LiCuO2 (C2/m)
functional: r2SCAN+U
formation energy: -1.24 eV/atom

Cd<sub>3</sub>In<sub>3</sub>As<sub>2</sub>PSe<sub>3</sub> (P3m1, No. 156)
functional: r²SCAN
formation energy: -0.56 eV/atom

Hf<sub>2</sub>O<sub>3</sub>S (P2<sub>1</sub>/c, No. 14)
functional: r²SCAN
formation energy: -3.23 eV/atom

La<sub>12</sub>AuTa<sub>3</sub>O<sub>28</sub> (P2/m, No. 10)
functional: r2SCANh
formation energy: -3.40 eV/atom

CaCoAs<sub>2</sub>O<sub>7</sub> (P2<sub>1</sub>/c, No. 14)
functional: r2SCAN+U
formation energy: -1.90 eV/atom

Y5Ni2 (C2/c)
functional: r²SCAN
formation energy: -0.22 eV/atom

Ti<sub>3</sub>Pt<sub>2</sub>Au<sub>2</sub>C<sub>2</sub> (R-3m, No. 166)
functional: r²SCAN
formation energy: -0.68 eV/atom

Cu8SmCa2CsSi6As2 (P4/mmm)
functional: r²SCAN
formation energy: -0.43 eV/atom

SrMg2Ir (Cmcm)
functional: r²SCAN
formation energy: -0.32 eV/atom

Ag2HgGeS4 (Pc)
functional: HSE06
formation energy: -0.32 eV/atom

CoPt<sub>2</sub>Al<sub>2</sub> (I4/mmm, No. 139)
functional: GGA-PBEsol
formation energy: -0.71 eV/atom

Pb5Hf4ZrO15 (R3c)
functional: r²SCAN
formation energy: -2.75 eV/atom

LaGa<sub>3</sub>Te<sub>6</sub> (C2/c, No. 15)
functional: r2SCAN+rVV10
formation energy: -0.74 eV/atom

HfTaRu<sub>2</sub> (Fm-3m, No. 225)
functional: r²SCAN
formation energy: -0.59 eV/atom

Ti<sub>2</sub>Mo<sub>2</sub>Ru (R-3m, No. 166)
functional: r²SCAN
formation energy: -0.38 eV/atom

Ir<sub>2</sub>BeSi (P4/mmm, No. 123)
functional: r²SCAN
formation energy: -0.62 eV/atom